Calculated properties

Compound  Symmetry  Case  Theory  Remark  Result
BaMnGa2Ge  P2/m  Cd on the Ga site, site fraction 1/12  PET-OMat-S (machine-learned potential)  -  substitutional energy 0.45 eV
TiSnS4  P-3m1  Al on the Ti site, 12.5% Al substitution  HSE06+D3(BJ)  doubtful  net spin magnetisation per cell 0.500 μ_B; largest local magnetic moment (spin contribution) 0.079 μ_B
BaPtO3  C2/m  -  GGA-PBEsol  -  bulk modulus B0 84 GPa
Hf3Zr3GaSb2  P-62m  -  GGA-PBEsol  -  density of states N(E) averaged over approximately EF ± 0.2 eV 0.344 states/eV per atom; G_VRH 66.59 GPa; VRH Young's modulus 170.0 GPa; single-crystal elastic constant C11 223.1 GPa; single-crystal elastic constant C12 88.83 GPa; single-crystal elastic constant C13 89.66 GPa
LiMnO2  Fddd  Cd on the Li site, site fraction 1/8  TM  -  net spin magnetisation per cell 0.999 μ_B; largest local magnetic moment (spin contribution) 4.347 μ_B
beta-WP2  -  Mg on the W site, site fraction 1/12  HSE06 hybrid DFT  -  density of states N(E) averaged over approximately EF ± 0.4 eV 0.144 states/eV per atom
BaPbTiSnO6  Pmmm  -  HSE06 hybrid DFT  -  G_VRH 98.64 GPa; VRH Young's modulus 249.7 GPa; ν_VRH 0.266; longitudinal wave velocity of the polycrystalline aggregate 6.323 km s⁻¹; transverse sound velocity vt of the polycrystalline aggregate 3.571 km s⁻¹; Debye temperature ΘD from the average sound velocity 502.5 K
Ba2AuGa3Ge4  P-4m2  neutral missing Ga atom (4-fold site), 30-atom host supercell  GGA-PBEsol  -  density of states N(E) averaged over approximately EF ± 0.4 eV 0.343 states/eV per atom